{"formula": "ZrN", "sg": "P6_3/mmc", "xc": "r2SCAN", "shear modulus G [GPa]": 175, "modulus of elasticity in tension [GPa]": 427, "experiment": "ZrN (cubic rocksalt, Fm-3m): shear modulus 157 GPa; ZrN (fcc, Fm-3m): Young's modulus 510 GPa"}
{"formula": "NiMnSc2O6", "sg": "R3", "xc": "r2SCAN+U", "shear modulus G [GPa]": 85, "modulus of elasticity in tension [GPa]": 221}
{"formula": "La2Dy2Mg2InAl", "sg": "P-4m2", "xc": "r2SCAN", "shear modulus G [GPa]": 29, "modulus of elasticity in tension [GPa]": 74}
{"formula": "Cu2TcO3", "sg": "C2/m", "xc": "r2SCAN+U", "shear modulus G [GPa]": 26, "modulus of elasticity in tension [GPa]": 73}
{"formula": "Pt3CuSnGe3", "sg": "Pm", "xc": "r2SCAN+rVV10", "shear modulus G [GPa]": 38.1, "modulus of elasticity in tension [GPa]": 104}
{"formula": "Sr2AlSbO6", "sg": "Fm-3m", "xc": "r2SCAN+rVV10", "shear modulus G [GPa]": 122, "modulus of elasticity in tension [GPa]": 299}
{"formula": "Mn2C", "sg": "Pnnm", "xc": "r2SCAN", "shear modulus G [GPa]": 81, "modulus of elasticity in tension [GPa]": 205}
{"formula": "Fe3Ge", "sg": "P63/mmc", "xc": "r2SCAN", "shear modulus G [GPa]": 69, "modulus of elasticity in tension [GPa]": 181}
{"formula": "TcN", "sg": "Im-3", "xc": "r2SCAN", "shear modulus G [GPa]": 156, "modulus of elasticity in tension [GPa]": 385}
{"formula": "Fe2V2O7", "sg": "Fdd2", "xc": "r2SCAN+U", "shear modulus G [GPa]": 26, "modulus of elasticity in tension [GPa]": 69}
{"formula": "MgBe8P6", "sg": "P2/m", "xc": "r2SCAN", "shear modulus G [GPa]": 69, "modulus of elasticity in tension [GPa]": 166}
{"formula": "Co2Ni4Ge3", "sg": "Pnma", "xc": "r2SCAN", "shear modulus G [GPa]": 59, "modulus of elasticity in tension [GPa]": 159}
{"formula": "BaMn2Te2S", "sg": "Pmmn", "xc": "r2SCAN+rVV10", "shear modulus G [GPa]": 15, "modulus of elasticity in tension [GPa]": 38}
{"formula": "ReRu", "sg": "P-6m2", "xc": "r2SCAN", "shear modulus G [GPa]": 207, "modulus of elasticity in tension [GPa]": 524}
{"formula": "Ru3O5(OH)", "sg": "Pmn2_1", "xc": "r2SCAN", "shear modulus G [GPa]": 99, "modulus of elasticity in tension [GPa]": 259}
{"formula": "Ca2Mg3CdNiS7", "sg": "P1", "xc": "r2SCAN", "shear modulus G [GPa]": 45, "modulus of elasticity in tension [GPa]": 113}